{"compound": "monoclinic KCu3S2", "space_group": "C2/m, No. 12", "system": "element: Cu, temperature: 600, vacancies: 0", "method": "PET-MAD corrected by r²SCAN, by classical dynamics", "log σ_ion (or upper bound) for Cu in the ideal lattice from DFT-corrected MLIP MD at T = 600 K [S/cm]": -0.17, "Ea for Cu diffusion (perfect lattice, DFT-corrected MLIP-MD) [eV]": 0.12}